Simulation summary

Calculations on monoclinic Co3SbP4O16 (Pm) with r2SCAN+U yield a number of 3p electrons per phosphorus atom in filled states of 1.1, a normalized first moment of the occupied P 3p projected density of states about the VBM of -6.22 eV, a number of 2p electrons per oxygen atom in filled states of 5.0 and a normalized first moment of the occupied O 2p projected density of states about the VBM of -4.17 eV.
With r²SCAN, we obtain for tetragonal AuRb2F4 (P4/mmm) a number of 4p electrons per rubidium atom in filled states of 6.0, a normalized first moment of the occupied Rb 4p projected density of states about the VBM of -9.60 eV, a number of 5d electrons per gold atom in filled states of 9.1, a normalized first moment of the occupied Au 5d projected density of states about the VBM of -3.44 eV, a number of 2p electrons per fluorine atom in filled states of 5.7 and a normalized first moment of the occupied F 2p projected density of states about the VBM of -3.82 eV.
Calculations on triclinic C20H30Li2N2O12 (P-1) with r2SCAN+rVV10 yield a number of 2p electrons per carbon atom in filled states of 2.7, a normalized first moment of the occupied C 2p projected density of states about the VBM of -5.15 eV, a number of 2p electrons per oxygen atom in filled states of 4.9, a normalized first moment of the occupied O 2p projected density of states about the VBM of -4.70 eV, a number of 2p electrons per nitrogen atom in filled states of 3.8 and a normalized first moment of the occupied N 2p projected density of states about the VBM of -5.73 eV.
Calculations on tetragonal RhZrMg2 (I4/mmm) with r²SCAN yield a number of 4d electrons per zirconium atom in filled states of 3.3, an E_F-referenced center of mass of the occupied Zr 4d partial DOS of -2.10 eV, a number of 4d electrons per rhodium atom in filled states of 8.4 and an E_F-referenced center of mass of the occupied Rh 4d partial DOS of -2.98 eV.
With r²SCAN, we obtain for triclinic Ir2Co13 (P-1) a number of 3d electrons per cobalt atom in filled states of 7.7, an E_F-referenced center of mass of the occupied Co 3d partial DOS of -2.97 eV, a number of 5d electrons per iridium atom in filled states of 8.1 and an E_F-referenced center of mass of the occupied Ir 5d partial DOS of -3.73 eV.
With r2SCAN+rVV10, we obtain for monoclinic NpCe2Cs2S6 (C2/m) a number of 5p electrons per cesium atom in filled states of 6.0, a normalized first moment of the occupied Cs 5p projected density of states about the VBM of -9.39 eV, a number of 5d electrons per cerium atom in filled states of 1.7, a number of 4f electrons per cerium atom in filled states of 1.2, a normalized first moment of the occupied Ce 4f projected density of states about the VBM of -0.38 eV and a number of 6d electrons per neptunium atom in filled states of 2.2.
With r2SCAN+rVV10, we obtain for triclinic Sm(NO3)3·6H2O (P-1) a number of 2p electrons per nitrogen atom in filled states of 1.8, a normalized first moment of the occupied N 2p projected density of states about the VBM of -7.61 eV, a number of 1s electrons per hydrogen atom in filled states of 0.4, a normalized first moment of the occupied H 1s projected density of states about the VBM of -6.60 eV, a number of 5d electrons per samarium atom in filled states of 1.1 and a normalized first moment of the occupied Sm 5d projected density of states about the VBM of -3.56 eV.
With r2SCAN+rVV10, we obtain for orthorhombic ScPdBaSe3 (Pnma) a number of 5p electrons per barium atom in filled states of 6.0, an E_F-referenced center of mass of the occupied Ba 5p partial DOS of -13.06 eV, a number of 4d electrons per palladium atom in filled states of 9.2, an E_F-referenced center of mass of the occupied Pd 4d partial DOS of -2.63 eV, a number of 3d electrons per scandium atom in filled states of 1.7 and a number of 4p electrons per selenium atom in filled states of 4.9.
With r2SCAN+rVV10, we obtain for rhombohedral PbCa2I6 (R-3m) a number of 6s electrons per lead atom in filled states of 2.0, a normalized first moment of the occupied Pb 6s projected density of states about the VBM of -6.75 eV, a number of 6p electrons per lead atom in filled states of 1.6, a number of 5p electrons per iodine atom in filled states of 5.5 and a normalized first moment of the occupied I 5p projected density of states about the VBM of -1.57 eV.
Calculations on Ba2CeNiO5 (Cmc21) with r2SCAN+U yield a number of 5p electrons per barium atom in filled states of 5.9, a normalized first moment of the occupied Ba 5p projected density of states about the VBM of -11.16 eV, a number of 5d electrons per cerium atom in filled states of 1.6, a normalized first moment of the occupied Ce 5d projected density of states about the VBM of -3.01 eV, a number of 4f electrons per cerium atom in filled states of 0.9 and a normalized first moment of the occupied Ce 4f projected density of states about the VBM of -1.62 eV.
With r2SCAN+rVV10, we obtain for Tl4Ce3YS8 (R-3m) a number of 4d electrons per yttrium atom in filled states of 1.7, a number of 3p electrons per sulfur atom in filled states of 4.6 and a normalized first moment of the occupied S 3p projected density of states about the VBM of -3.24 eV.
With r²SCAN, we obtain for orthorhombic IrCeSb (Pnma) a number of 5d electrons per cerium atom in filled states of 2.3, an E_F-referenced center of mass of the occupied Ce 5d partial DOS of -2.64 eV, a number of 4f electrons per cerium atom in filled states of 1.2, an E_F-referenced center of mass of the occupied Ce 4f partial DOS of -0.42 eV, a number of 5d electrons per iridium atom in filled states of 8.1 and an E_F-referenced center of mass of the occupied Ir 5d partial DOS of -2.53 eV.
With r²SCAN, we obtain for monoclinic W2LuLiO8 (P2/c) a number of 2p electrons per oxygen atom in filled states of 4.9 and a normalized first moment of the occupied O 2p projected density of states about the VBM of -2.21 eV.
With r²SCAN, we obtain for tetragonal Rh2CaB2 (I4/mmm) a number of 4d electrons per rhodium atom in filled states of 8.2, an E_F-referenced center of mass of the occupied Rh 4d partial DOS of -3.78 eV, a number of 2p electrons per boron atom in filled states of 2.4 and an E_F-referenced center of mass of the occupied B 2p partial DOS of -3.89 eV.
Calculations on orthorhombic AlIn2Pt3Zr3 (Amm2) with r²SCAN yield a number of 5p electrons per indium atom in filled states of 2.4, an E_F-referenced center of mass of the occupied In 5p partial DOS of -3.18 eV, a number of 3p electrons per aluminum atom in filled states of 2.3 and an E_F-referenced center of mass of the occupied Al 3p partial DOS of -3.57 eV.
Calculations on orthorhombic CsFeHPO4F2 (C222_1) with r2SCAN+U yield a number of 3p electrons per phosphorus atom in filled states of 1.1, a normalized first moment of the occupied P 3p projected density of states about the VBM of -4.95 eV, a number of 2p electrons per oxygen atom in filled states of 5.1, a normalized first moment of the occupied O 2p projected density of states about the VBM of -2.63 eV, a number of 2p electrons per fluorine atom in filled states of 5.7 and a normalized first moment of the occupied F 2p projected density of states about the VBM of -2.74 eV.
With r2SCAN+U+rVV10, we obtain for monoclinic MoTlHBr6 (C2) a number of 6s electrons per thallium atom in filled states of 1.7, a normalized first moment of the occupied Tl 6s projected density of states about the VBM of -4.35 eV, a number of 6p electrons per thallium atom in filled states of 1.1, a number of 4d electrons per molybdenum atom in filled states of 4.6, a normalized first moment of the occupied Mo 4d projected density of states about the VBM of -3.08 eV and a number of 1s electrons per hydrogen atom in filled states of 0.6.
With r²SCAN, we obtain for monoclinic ScO6P (P2_1/c) a number of 3d electrons per scandium atom in filled states of 1.2, a normalized first moment of the occupied Sc 3d projected density of states about the VBM of -2.94 eV, a number of 3p electrons per phosphorus atom in filled states of 1.0, a normalized first moment of the occupied P 3p projected density of states about the VBM of -4.72 eV, a number of 2p electrons per oxygen atom in filled states of 4.6 and a normalized first moment of the occupied O 2p projected density of states about the VBM of -2.93 eV.
Calculations on trigonal MoW3Te2Se2S4 (P3m1) with r2SCAN+rVV10 yield a number of 5p electrons per tellurium atom in filled states of 4.1, an E_F-referenced center of mass of the occupied Te 5p partial DOS of -3.65 eV, a number of 4p electrons per selenium atom in filled states of 4.2, an E_F-referenced center of mass of the occupied Se 4p partial DOS of -4.17 eV, a number of 3p electrons per sulfur atom in filled states of 4.3 and an E_F-referenced center of mass of the occupied S 3p partial DOS of -4.64 eV.
Calculations on monoclinic Au3Pt (C2/m) with r²SCAN yield a number of 5d electrons per platinum atom in filled states of 9.2, an E_F-referenced center of mass of the occupied Pt 5d partial DOS of -2.46 eV, a number of 5d electrons per gold atom in filled states of 9.7 and an E_F-referenced center of mass of the occupied Au 5d partial DOS of -4.24 eV.
Calculations on LaMg6Ag (R-3m) with r²SCAN yield a number of 5d electrons per lanthanum atom in filled states of 3.2, an E_F-referenced center of mass of the occupied La 5d partial DOS of -1.05 eV, a number of 4f electrons per lanthanum atom in filled states of 0.1, an E_F-referenced center of mass of the occupied La 4f partial DOS of -0.78 eV, a number of 4d electrons per silver atom in filled states of 9.9 and an E_F-referenced center of mass of the occupied Ag 4d partial DOS of -5.14 eV.
With r²SCAN, we obtain for monoclinic Co3V4Ta2C3 (C2/c) a number of 2p electrons per carbon atom in filled states of 3.3 and an E_F-referenced center of mass of the occupied C 2p partial DOS of -4.79 eV.
Calculations on monoclinic Pd8Ti2Zr (C2/m) with r²SCAN yield a number of 4d electrons per zirconium atom in filled states of 2.8, an E_F-referenced center of mass of the occupied Zr 4d partial DOS of -2.85 eV, a number of 3d electrons per titanium atom in filled states of 2.7, an E_F-referenced center of mass of the occupied Ti 3d partial DOS of -2.47 eV, a number of 4d electrons per palladium atom in filled states of 9.3 and an E_F-referenced center of mass of the occupied Pd 4d partial DOS of -3.29 eV.
Calculations on trigonal InMn8Ta3 (P3m1) with r²SCAN yield a number of 5d electrons per tantalum atom in filled states of 4.1, an E_F-referenced center of mass of the occupied Ta 5d partial DOS of -2.24 eV, a number of 3d electrons per manganese atom in filled states of 5.8, an E_F-referenced center of mass of the occupied Mn 3d partial DOS of -2.61 eV, a number of 5s electrons per indium atom in filled states of 1.2 and an E_F-referenced center of mass of the occupied In 5s partial DOS of -6.91 eV.
With r2SCAN+rVV10, we obtain for tetragonal MnFrAs (P4/nmm) a number of 3d electrons per manganese atom in filled states of 5.5, a normalized first moment of the occupied Mn 3d projected density of states about the VBM of -2.91 eV, a number of 4s electrons per arsenic atom in filled states of 1.7, a normalized first moment of the occupied As 4s projected density of states about the VBM of -10.41 eV, a number of 4p electrons per arsenic atom in filled states of 4.6 and a normalized first moment of the occupied As 4p projected density of states about the VBM of -2.17 eV.
With r²SCAN, we obtain for cubic InCuIrMg (F-43m) a number of 5d electrons per iridium atom in filled states of 8.5, an E_F-referenced center of mass of the occupied Ir 5d partial DOS of -2.44 eV, a number of 3d electrons per copper atom in filled states of 9.8, an E_F-referenced center of mass of the occupied Cu 3d partial DOS of -3.27 eV, a number of 5s electrons per indium atom in filled states of 1.3 and an E_F-referenced center of mass of the occupied In 5s partial DOS of -6.84 eV.
With r2SCAN+rVV10, we obtain for monoclinic Na3SiTe3 (P2_1/c) a number of 3p electrons per silicon atom in filled states of 2.6, a number of 5s electrons per tellurium atom in filled states of 1.8, a normalized first moment of the occupied Te 5s projected density of states about the VBM of -10.13 eV, a number of 5p electrons per tellurium atom in filled states of 4.8 and a normalized first moment of the occupied Te 5p projected density of states about the VBM of -1.46 eV.
With r²SCAN, we obtain for tetragonal CdAu5Li2 (I4/mmm) a number of 5d electrons per gold atom in filled states of 9.8, an E_F-referenced center of mass of the occupied Au 5d partial DOS of -4.55 eV, a number of 4d electrons per cadmium atom in filled states of 10 and an E_F-referenced center of mass of the occupied Cd 4d partial DOS of -9.43 eV.
Calculations on tetragonal Sn2PdRhBa (I-4m2) with r²SCAN yield a number of 5p electrons per barium atom in filled states of 6.0, an E_F-referenced center of mass of the occupied Ba 5p partial DOS of -13.71 eV, a number of 4d electrons per rhodium atom in filled states of 8.6, an E_F-referenced center of mass of the occupied Rh 4d partial DOS of -2.16 eV, a number of 4d electrons per palladium atom in filled states of 9.4 and an E_F-referenced center of mass of the occupied Pd 4d partial DOS of -3.30 eV.
With r2SCAN+U, we obtain for monoclinic PuBrCl2 (Cc) a number of 6d electrons per plutonium atom in filled states of 1.7, a number of 5f electrons per plutonium atom in filled states of 5.2, a normalized first moment of the occupied Pu 5f projected density of states about the VBM of -0.66 eV, a number of 4p electrons per bromine atom in filled states of 5.3, a normalized first moment of the occupied Br 4p projected density of states about the VBM of -2.03 eV and a number of 3p electrons per chlorine atom in filled states of 5.3.
With r2SCAN+rVV10, we obtain for orthorhombic HgKCs2Cl5 (Cmc2_1) a number of 5p electrons per cesium atom in filled states of 6.0, a normalized first moment of the occupied Cs 5p projected density of states about the VBM of -5.98 eV, a number of 3p electrons per potassium atom in filled states of 6.0, a normalized first moment of the occupied K 3p projected density of states about the VBM of -11.24 eV, a number of 5d electrons per mercury atom in filled states of 10 and a normalized first moment of the occupied Hg 5d projected density of states about the VBM of -5.12 eV.
With r²SCAN, we obtain for RhPt2Ga2 (P-3m1) a number of 4p electrons per gallium atom in filled states of 2.1 and an E_F-referenced center of mass of the occupied Ga 4p partial DOS of -4.40 eV.